{"compound": "trigonal ordered Cd0.5Zn0.5S", "space_group": "No. 156", "method": "PET-MAD-S 1.6 (machine-learned potential)", "lowest optical phonon at the zone centre (negative if imaginary) [cm⁻¹]": 52.10}